formula & symmetry & system & functional & result \\
\hline
tungsten mononitride & P6_3/mmc, hexagonal & - & PET-OMAD-S (machine-learned potential) & energy relative to the P63mc structure 13.59 meV/atom \\
germanium phosphide & - & isolated sheet, biaxially strained in plane by -1.2% & PW91 & electron affinity 3.80 eV \\
sodium indium telluride (NaInTe2) & I4/mcm, tetragonal & - & DFT (PBEsol) & hole mass (harmonic mean over directions) 0.491 m_e \\
C5GeSi5Sn & P3m1, trigonal & - & SevenNet-l3i5 (machine-learned potential) & volume 12.8 Å³/atom \\
zincblende Sn0.5Ge0.5 & - & -1.5% biaxial strain parallel to (110), zero out-of-plane strain & DFT-LDA & density of states within about 0.2 eV of the Fermi level 0.035 states/eV per atom; energy relative to the unstrained cell 5.478 meV/atom; mean in-plane stress, positive in tension -2.155 GPa \\
NiAs-type titanium monoselenide & - & - & r2SCAN meta-GGA & lowest optical phonon at the zone centre (negative if imaginary) 170.2 cm⁻¹ \\
CGe2Si3 & Cm, monoclinic & ε_biax = +1% in the (010) plane & PET-OMat-S (machine-learned potential) & energy relative to the unstrained cell 2.202 meV/atom; mean in-plane stress, positive in tension 1.996 GPa \\
PPbSY & P4/mmm, tetragonal & - & r2SCAN+rVV10 & calculated band gap 0.00 eV \\
germanium(II) oxide & - & isolated sheet & TPSS & electron affinity 2.54 eV \\
Cd4NiO5 & R-3m & - & PBE+U & lattice constant a 3.292 Å; lattice constant c 40.76 Å \\
AlB3N4 & P-6m2, hexagonal & - & PBE+D3(BJ) & volume 10.7 Å³/atom \\
CuPt-ordered GaAs0.5Sb0.5 & - & - & PET-MAD-S 1.6 (machine-learned potential) & volume 25.8 Å³/atom \\